Formula & Case & Functional & Remark & Result \\
\hline
θ-Al$_{2}$O$_{3}$ & fluorine–magnesium defect pair (F$_{O}$–Mg$_{Al}$), charge -1, spin 1/2, on the O site with 3 Al at a mean 1.83 Å and the Al site with 6 O at a mean 1.93 Å, about C1 symmetry, nucleus: Al with 3 O at 1.77 to 1.80 Å and 1 F at 1.89 Å, with the most spin & PBEsol on HSE06 geometries & this charge is never the stable one & quadrupole coupling eQVzz/h of ²⁷Al 9.20 MHz; net spin on the atom (in its Voronoi cell) 0.254 electrons \\
Al$_{2}$SiO$_{5}$ (amorphous) & reaction Al-O + H2 → Al-H + H-O of one molecule with one Al-O bond, mean from a sample of 3 typical bonds & PBE0-D3(BJ) on r²SCAN+rVV10 geometries & the same calculation in r2SCAN+rVV10 missed its lab check on reaction energies; a learned potential made the glass; the search is unsure in glasses with a metal; many such bonds gave no path; at some sites the attacked bond doesn't fully break & reaction energy (from the free gas and the empty glass, negative if favourable) 2.05 eV \\
amorphous In-Ga-Zn oxide (In:Ga:Zn = 1:1:2) & Zn atom (bonded to 4 O; 3.97 Å from the defect) at interstitial H (charge -1; as a hydroxyl; nearest metals Zn at 2.5 Å, Ga at 2.5 Å, Zn at 2.6 Å, Ga at 2.7 Å and Zn at 2.8 Å) & DFT (r2SCAN) & not checked against measurements; a learned potential made the glass; metals trap two of the electrons, and in HSE06 such forms are almost never as stable as charge +1; includes a lasting rearrangement of the glass; without the cell's charged background, about 0.2 eV higher per unit of positive charge; with the core hole its sign may differ & initial-state Zn 1s binding-energy shift (relative to its element's mean in the defect-free film) -0.01 eV; initial-state Zn 1s binding-energy shift (relative to the same atom without the defect) 0.10 eV \\
gas-phase dissociative electron attachment e⁻ + SbMe2(OSiMe3) → SbMe2 + OSiMe3⁻ & - & PBE0-D3(BJ)//ωB97X-D3(BJ) & not checked against measurements & thermochemical threshold energy at 0 K 0.83 eV \\